First-principles data

Within r2SCAN meta-GGA, AlIn3S2Se4 (P1, triclinic) is found to have a direction-averaged optical dielectric constant of 5.813 and a n_avg (long-wavelength limit, mean over directions) of 2.411.